formula  symmetry  case  theory  result
WP2  C2/m  +1.6% uniaxial strain along [010], other dimensions held  PBEsol  average distance from each atom to its closest neighbor 2.388 angstrom; minimum first-shell coordination distance d_min of P 2.200 angstrom; longest P–neighbour distance in the first coordination sphere 2.765 angstrom
PtPdGeSi  Pm  -  r²SCAN  density of states N(E) averaged over approximately EF ± 0.4 eV 0.244 states/eV per atom
Ta2NbCo9  P4/mmm  +1.5% uniaxial strain along [110]  SevenNet-0 (machine-learned potential)  energy relative to the unstrained structure 1.450 meV per atom; uniaxial stress (+ tensile, − compressive) 2.494 GPa
intermetallic Sc4CdPb  P-6m2  -  LDA  density of states N(E) averaged over approximately EF ± 0.2 eV 1.420 states/eV per atom